First-principles data

Q: What does PBEsol ΔSCF on r2SCAN+rVV10 geometries give for a surface Mo atom (bonded to 10 Mo, and to O of the adsorbate; 0.1 Å above the adsorbate-free surface's top heavy atom; one of 2 alike) beside reacted AlMe2(OiPr) (split into C4H10AlO (on Mo) and CH3 (on Mo)) on adsorbate-free Mo(110) (θ = 0.89 nm⁻²) (remark: its lab check passed, but had no case like this; other products may be lower)?
A: The core-level Mo 3d5/2 binding energy (from the Fermi level, calibrated to one measured line) is 227.82 eV and the core-level Mo 3d5/2 binding-energy shift (relative to the substrate's own line) is -0.08 eV.

Task: estimate the HSE06-D3(BJ)//r2SCAN+rVV10 result for the reaction [C2F3O2]* + HfCp(NMe2)3 → NMe2* + [C2F3O2]Hf(C5H5)(NMe2)2* (HfCp(NMe2)3 = (cyclopentadienyl)tris(dimethylamido)hafnium) at a full inhibitor layer of CF3COOH (bound by CF3COOH + OH* → C2O2F3* + H2O; 4.2 per nm²) on amorphous HfO2 surface bearing 6.7 OH groups per nm² (1.19 nm² surface unit cell) (remark: not checked against measurements; one patch of a glass that a learned potential made).
Answer: reaction energy (from the separated reactants to the adsorbed products) -0.06 eV

Q: What does LAK on r2SCAN geometries give for an H atom (neighbours Zn at 1.63 Å (which has 3 O), Zn at 1.71 Å (3 O); nearest O at 2.60 and 2.69 Å) at interstitial H (charge -1; as H on metal; nearest metals Zn at 1.6 Å, Zn at 1.7 Å, Zn at 2.5 Å, Zn at 2.9 Å and Zn at 3.1 Å) in low-density a-InGaZnO4 (ρ = 5.53 g/cm³) (remark: such values missed their lab check, which had only other elements; a learned potential made the glass; usually not the lowest form at this charge; includes a lasting rearrangement of the glass)?
A: The quadrupole coupling C_Q of ²H is 0.054 MHz and the field-gradient asymmetry η is 0.71.

Task: estimate the transition-state theory on optB88-vdW//r2SCAN+rVV10 result for the reaction N-H* + Ru(EtCp)(dmpd) → N-Ru(dmpd)* + EtCpH (Ru(EtCp)(dmpd) = (2,4-dimethylpentadienyl)(ethylcyclopentadienyl)ruthenium) at a full inhibitor layer of acetylacetone (enol) (bound by Hacac + NH2* → C5H7O2* + NH3; 3.4 per nm²) on amorphous Si3N4 with 4.3 NH2 and 4.3 NH per nm² (1.16 nm² cell, gas at 10 Pa) (remark: not checked against measurements; from a constrained structure, not a true saddle; its edge-sharing tetrahedra may be unusually reactive; one patch of a glass that a learned potential made; the final products' energy is unknown; the slab has a lower form; with estimated vibrations).
Answer: log10 of the net rate per site in s⁻¹, ignoring competing reactions (150 °C) -102.6, log10 of the net rate per site in s⁻¹, ignoring competing reactions (250 °C) -83.5 and log10 of the net rate per site in s⁻¹, ignoring competing reactions (350 °C) -70.5

Q: What does transition-state theory on r2SCAN+rVV10 give for the reaction RuO2(OH)(μ-O)* + H2 → RuHO(OH)2(μ-O)* on methylated amorphous SiO2 (a model of SiOCH), with 2.8 Si-CH3 and 1.4 OH per nm², carrying the product of C-H* + RuO4 → C-(RuO4·H)* (cell footprint 1.45 nm², gas pressure set to 10 Pa) (remark: not checked against measurements; one patch of a glass that a learned potential made; the slab may have a lower form)?
A: The Arrhenius activation energy of the reaction from the adsorbed state (250 °C) is 1.08 eV, the log10 of the prefactor of the reaction from the adsorbed state in s⁻¹ (250 °C) is 10.6, the log10 of the rate constant of the reaction from the adsorbed state in s⁻¹ (250 °C) is 0.2, the log10 of the reverse rate constant in s⁻¹ (250 °C) is -3.8 and the log10 of the forward rate per site in s⁻¹, ignoring the reverse reaction (250 °C) is -7.9.

Q: What does harmonic transition-state theory on RPBE//rev-vdW-DF2 give for the reaction WCl2* → WCl* + Cl* on W(110)?
A: The log10 of the forward rate constant in s⁻¹ (200 °C) is 4.8, the log10 of the forward rate constant in s⁻¹ (300 °C) is 6.3, the log10 of the forward rate constant in s⁻¹ (400 °C) is 7.3 and the log10 of the backward rate constant in s⁻¹ (300 °C, per site at unit coverages) is 4.9.

Task: estimate the ωB97M-V//ωB97X-D3(BJ) result for the gas-phase dissociation Ta(SH)3⁻ (rearranged) → Ta(SH)2 + SH⁻ (remark: not checked against measurements; a ground state's spin is unsure).
Answer: dissociation energy at 0 K 4.83 eV

Q: What does r2SCAN+rVV10 give for H2O adsorbed on bare rutile TiO2(110) (coverage 0.87 per nm², intact)?
A: The shortest bond from adsorbate O to surface Ti is 2.19 Å, the shortest hydrogen bond (O-H···O, from the adsorbate's H to the acceptor) is 1.88 Å and the largest change in O-H bond length on adsorption is 0.025 Å.

Q: What does r2SCAN+rVV10 give for a C atom (in C5H8O2; bonded to H and 2 C) of reacted acetylacetone (enol) (inserted into a surface Si-Si bond) on Si(100)(2×1) with 0.5 ML NH2 and 0.5 ML H paired on each dimer, with NH2 confined to one side of the row (θ = 0.85 nm⁻²) (remark: other products may be lower)?
A: The bond length C-H is 1.08 Å, the shortest bond length C-C is 1.34 Å, the longest bond length C-C is 1.51 Å and the height above the adsorbate-free surface's top heavy atom is 0.8 Å.

Q: What does ωB97M-V//ωB97X-D3(BJ) give for gaseous N2H2 (name: diazene)?
A: The vertical ionization energy is 10.24 eV and the adiabatic ionization energy is 9.53 eV.

Q: What does r2SCAN+rVV10 give for the reaction Si-Si + HF → Si-F + H-Si of one molecule with one Si-Si bond in amorphous SiO_x network with stoichiometry x = 1.5 (represented by Si44O66) (at one 2.34 Å bond picked as typical, with the attacked Si bonded to 2 O and 2 Si, and the leaving Si to 4 Si at angles of 96°, 97° and 104° to the bond) (remark: this method missed its lab check on reaction energies; the glass is a bond-switching model)?
A: The reaction energy (from the free gas and the empty glass, negative if favourable) is -0.85 eV.

Q: What does transition-state theory on r2SCAN+rVV10 give for the etch step *PtF + *F → PtF2(g) (the Pt is an adatom, and takes F from the terrace) on Pt(111) with 3.7×10¹⁴ cm⁻² F adsorbed on the terrace (surface unit cell of 1.07 nm²) (remark: not checked against measurements; a higher saddle may lie on the way; its electronic state is in doubt; the products lie above the transition state)?
A: The log10 of the rate constant of crossing the barrier in s⁻¹ (25 °C) is 7.1, the log10 of the rate constant of crossing the barrier in s⁻¹ (250 °C) is 9.2 and the log10 of the rate constant of crossing the barrier in s⁻¹ (600 °C) is 10.4.

Task: estimate the ωB97M-V//ωB97X-D3(BJ) result for the gas-phase dissociative electron attachment e⁻ + CHFBr → CHF + Br⁻ (remark: not checked against measurements).
Answer: thermochemical threshold energy at 0 K -0.58 eV

Task: estimate the RPBE-D3//r2SCAN+rVV10 result for HCl on amorphous Ta2O5 with 4.7 OH/nm² (associative (non-dissociative) adsorption at 0.79 nm⁻²) (remark: not checked against measurements; one small patch, and a learned potential made the glass; the surface is metastable, as it has a lower form; at best metastable, as a reacted form is lower in r2SCAN+rVV10).
Answer: adsorption energy (negative if bound) -0.51 eV

Q: What does r2SCAN give for O in an interstitial position (O_i) in Os (P6_3/mmc) (p(H2O) = p(H2) = 1 bar, assuming no compound formation) (remark: this method missed its lab check on heats of solution)?
A: The log10 of the solubility in O atoms per host atom (100 °C) is -68.1, the log10 of the solubility in O atoms per host atom (400 °C) is -38.8 and the log10 of the solubility in O atoms per host atom (800 °C) is -25.0.

Q: What does r2SCAN give for an O atom (bonded to 2 In and 2 Zn; 2.80 Å from the defect) at interstitial H (charge +1; as a hydroxyl; nearest metals Zn at 2.3 Å, Ga at 2.4 Å, Zn at 2.9 Å, Zn at 3.0 Å and In at 3.0 Å) in amorphous In-Ga-Zn oxide (In:Ga:Zn = 2:1:1) (remark: such values missed their lab check; a learned potential made the glass; the structure isn't a minimum in HSE06)?
A: The quadrupole coupling C_Q of ¹⁷O is -1.87 MHz and the field-gradient asymmetry η is 0.89.

Q: What does HSE06 give for the F-vacancy pair (F_i–V_Ge) in α-Ge (at the measured lattice, charge -2, spin 1/2, about C1 symmetry, nucleus: Ge with 4 Ge at 2.46 to 2.52 Å, 2.52 Å from the atom with the most spin) (remark: probably depends on the cell's size; sensitive to the k-mesh; rough, as it's sensitive to the k-mesh; the isotropic part lacks core polarization)?
A: The principal ⁷³Ge hyperfine value (smallest in size) is -19.1 MHz, the principal ⁷³Ge hyperfine value (middle in size) is -20.0 MHz and the principal ⁷³Ge hyperfine value (largest in size) is -27.8 MHz.

Q: What does r2SCAN give for a Ga atom (neighbours O at 1.80, 1.81 and 1.84 Å; nearest metal Zn at 3.02 Å; 2.02 Å from the defect) at an O vacancy (charge +1; the missing O was bonded to 1 In, 1 Ga and 2 Zn; nearest metals Ga at 2.0 Å, Zn at 2.1 Å, Zn at 2.3 Å, In at 2.6 Å and Ga at 3.3 Å) in amorphous In-Ga-Zn-O (In:Ga:Zn = 3:1:2) (remark: not checked against measurements; a learned potential made the glass; this method's Ga and In couplings were 30 to 70% too small in two measured radicals; the isotropic part lacks core polarization; this form is never the stable one in HSE06)?
A: The isotropic ⁶⁹Ga hyperfine coupling is 542 MHz, the principal ⁶⁹Ga hyperfine value (smallest in size) is 507 MHz, the principal ⁶⁹Ga hyperfine value (middle in size) is 508 MHz and the principal ⁶⁹Ga hyperfine value (largest in size) is 610 MHz.

Q: What does r2SCAN+rVV10 on rescaled rev-vdW-DF2 geometries give for Si in place of one Ru atom 3.0 Å below the Ru(10-10) surface (remark: the same calculation in rev-vdW-DF2 missed its lab check on pure metals)?
A: The substitution energy (Si taken from solid Si, Ru returned to solid Ru) is -0.28 eV and the segregation energy (from the like site 4.6 Å deep, negative if this site is favored) is 0.08 eV.

Q: What does rev-vdW-DF2 give for CH2CH* → CH2C* + H* on the Mo/Si-terminated (110) surface of tetragonal MoSi2 (remark: not checked against measurements)?
A: The reaction energy (each species adsorbed separately) is -0.29 eV.

Task: estimate the RPBE//r2SCAN+rVV10 result for the reaction 1/2 S2(g) → S(surface) on Cu(111) slab, initially bare, with S surface coverage of 13.7 atoms per square nanometre (surface unit cell of 0.66 nm²) (remark: r2SCAN+rVV10 missed its lab check; a rebuilt layer, which a real surface needn't reach).
Answer: mean reaction energy (from zero up to this coverage) -1.02 eV and mean reaction energy (from 9.1 per nm² up to this coverage) -0.69 eV

Q: What does r2SCAN give for Cl_i migration in α-Al2O3 (R-3c) (path: the lowest for long-range travel, charge +1) (remark: a rival form or path lies close; not checked against measurements)?
A: The migration volume (positive if pressure raises the barrier) is -1.1 Å³, the slope of the migration barrier with tensile biaxial strain in the (001) plane is 185 meV/%, the slope of the migration barrier with tensile strain under uniaxial stress along [100] (minimum over orientations) is -19 meV/% and the slope of the migration barrier with tensile strain under uniaxial stress along [100] (maximum over orientations) is 182 meV/%.

Q: What does r2SCAN+rVV10 give for P42/nmc-phase ZrO2 whose cation sites are 12.5% La and whose O sites are 3.12% vacant, the vacancies compensating the dopant (on a (001) polar-phase template at +2% epitaxial strain, in its own energetically favored orientation, one Zr28La4O62 quasirandom configuration) (remark: the tetragonal cell is distorted, and is tetragonal only on average)?
A: The effective coordination number of La is 7.4, the mean bond length of La is 2.459 Å, the effective coordination number of Zr is 6.3, the mean bond length of Zr is 2.151 Å, the effective coordination number of O is 3.2 and the mean bond length of O is 2.167 Å.

Q: What does PBEsol give for the B20 CoSi(001)/O/B20 CoSi(001) junction with 15.6 O atoms/nm² (bottom-to-top order, close-packed directions parallel) (remark: the same calculation in r2SCAN missed its lab check; an idealized interface; the parted faces rebuild; a lower structure may exist)?
A: The work of separation (at the weakest cut) is 1.09 J/m².

Task: estimate the PBE0-D3(BJ)/SMD//B3LYP-D4 result for the aqueous oxidation of the Si-P bond of SiH2(OH)-PH2 (a cluster model of phosphorus-doped silicon) by peracetic acid (3 additional explicit water molecules, 1 M etchant, stepwise oxidation) (remark: this method missed its lab check).
Answer: Gibbs energy of the reactant complex relative to the separated reactants (25 °C) 14.9 kJ/mol, Gibbs energy of the first transition state relative to the separated reactants (P-O forms and O-O breaks, 25 °C) 74.1 kJ/mol, Gibbs energy of the first intermediate relative to the separated reactants (with the bond whole after the oxidant has split, 25 °C) -287.7 kJ/mol, Gibbs energy of the second transition state relative to the separated reactants (Si-O forms, 25 °C) -267.8 kJ/mol, Gibbs energy of the second intermediate relative to the separated reactants (adduct after the oxidant has split, 25 °C) -326.2 kJ/mol and Gibbs energy of the third intermediate relative to the separated reactants (with the bond whole after the oxidant has split, 25 °C) -308.3 kJ/mol

Q: What does optB88-vdW//rev-vdW-DF2 give for the reaction CH* → C* + H* on N/Ti-terminated TiN(100) (remark: not checked against measurements)?
A: The reaction energy (each species adsorbed separately) is 0.94 eV.

Task: estimate the ωB97M-V//ωB97X-D3(BJ) result for gaseous TaOI2 (name: diiodooxotantalum).
Answer: Ta 5d share of the orbital emptied by vertical ionization 72 %, Ta 6s share of the orbital emptied by vertical ionization 22 % and root-mean-square radius of the orbital emptied by vertical ionization 1.4 Å

Task: estimate the r2SCAN result for a Zn atom (bonded to 3 O and 1 H; to 4 O without the defect; 1.69 Å from the defect) at an O vacancy holding one H (charge -1; as H on metal; the missing O was bonded to 1 In, 1 Ga and 2 Zn; nearest metals Zn at 1.9 Å, Zn at 1.9 Å, In at 2.5 Å, Ga at 2.9 Å and In at 3.4 Å) in amorphous In-Ga-Zn oxide (In:Ga:Zn = 1:1:2) (remark: not checked against measurements; a learned potential made the glass; it may ionize in a larger cell; metals trap two of the electrons, and in HSE06 such forms are almost never as stable as charge +1; includes a lasting rearrangement of the glass; without the cell's charged background, about 0.2 eV higher per unit of positive charge; with the core hole its sign may differ).
Answer: initial-state Zn 1s binding-energy shift (relative to its element's mean in the defect-free film) 0.65 eV and initial-state Zn 1s binding-energy shift (relative to the same atom without the defect) 0.69 eV

Task: estimate the ωB97M-V//ωB97X-D3(BJ) (ωB97X-V for some structures) result for the gas-phase reaction Ru(tmm)(CO)2 + C6H5OH → RuH(OC6H5)(tmm)(CO)2 (second reactant: a molecular model of a phenolic hydroxyl; surface modeled: an oxidised carbon mask, or a resist; tmm: trimethylenemethane).
Answer: Eckart tunneling factor at the highest transition state (100 °C, singlet path) 1, Eckart tunneling factor at the highest transition state (200 °C, singlet path) 1, Eckart tunneling factor at the highest transition state (300 °C, singlet path) 1 and Eckart tunneling factor at the highest transition state (400 °C, singlet path) 1

Q: What does ωB97M-V//ωB97X-D3(BJ) give for gaseous SnCl3(OMe2) (name: trichloro(dimethyl ether)tin) (remark: not checked against measurements)?
A: The adiabatic ionization energy is 6.91 eV.

Task: estimate the r2SCAN+rVV10+SOC result for substitutional titanium on the inner sulfur sublattice of a free-standing TiS3 monolayer (remark: such values missed their lab check).
Answer: transition level above valence band (+2/+1) -0.30 eV, transition level below conduction band (+2/+1) 0.81 eV and transition level relative to the vacuum level (+2/+1) -5.88 eV

Task: estimate the RPBE//rev-vdW-DF2 result for the reaction CH3CH(CH3)OH* → CH3CH(CH2)OH* + H* on Rh(111) precovered with 9.9 CO per nm² (1.01 nm² cell).
Answer: energy of the transition state less that on the clean surface, both relative to the gas 1.28 eV